crystal, symmetry, case, functional, remark, substitution energy [eV]
rhombohedral InGaO₃, No. 155, "point defect Sn_In, 1 out of 8", PBEsol, -, 0.6
willemite-II Si₃N₄, -, "point defect C_N, 1 out of 16", PBEsol, doubtful: it includes the strain energy of another functional's geometry, 3.4
trigonal YAl₂N₃, No. 164, "point defect Pb_Al, 1 out of 8", PET-OMat-S+D3(BJ) (machine-learned potential), -, 6.0
hexagonal In₂GaAlO₆, No. 187, "point defect Sn_In, 1 out of 6", r²SCAN, doubtful: it includes the strain energy of another functional's geometry, 1.4
trigonal In₄TeSeS₂, No. 156, "point defect Cl_Te, 1 out of 4", PET-OMat-S (machine-learned potential), doubtful: it includes the strain energy of another functional's geometry, -1.0
cubic SrTiO3, Pm-3m, "Sb substituting for Ti, 1 in 7", r²SCAN, -, 6.4
tetragonal SiC, No. 139, "point defect N_C, 1-in-16 doping, with +2% equibiaxial strain parallel to (001)", LDA, -, -2.5
BiSbTe₃, -, "point defect Pb_Bi in a sheet, 1 out of 4", PBE+D3(BJ), doubtful: it includes the strain energy of another functional's geometry, 0.4
tetragonal Sc₄InN₅, No. 87, "point defect Mn_Sc, 1 out of 12", PBE, -, 4.2
tetragonal Ag₃In₂Sn, No. 123, "point defect Hg_In, 1 out of 8", PET-MAD-S 1.6 (machine-learned potential), -, 0.2
hexagonal NbS₂, No. 194, "point defect Bi_Nb, 1 out of 8", PBE+D3(BJ), -, 4.6
rhombohedral GaP, No. 160, "point defect Zn_Ga, 1-in-16 doping, with +1.6% equibiaxial strain parallel to (111)", PBE, -, 0.8
InGa5P6, P3m1, "Ge substituting for Ga (site 3 of 5), 1 in 15", PET-OMat-S (machine-learned potential), -, 1.1
cubic Zr₄Co₇Si₆, No. 229, "point defect Cu_Co (6-fold site), 1 out of 14", PBEsol, -, 1.4
hexagonal TaNb₄N₅, No. 187, "point defect C_N (site 1 of 3), 1 out of 20", r²SCAN, doubtful: it includes the strain energy of another functional's geometry, 1.8
NbMoSe2Te2, P-6m2, "Ta substituting for Mo, 1 in 4", MACE-MPA-0 (machine-learned potential), doubtful: it includes the strain energy of another functional's geometry, 0.3